Calculated properties

When unstrained ZnO (wurtzite, P63mc) is measured, the band gap is 3.37 eV (bulk). zinc monoxide (ZnO) in P63mc (under biaxial strain of +0.5% in the (11-20) plane) was studied in r2SCAN+D4, where its computed direct gap E_g,dir equals 1.153 eV.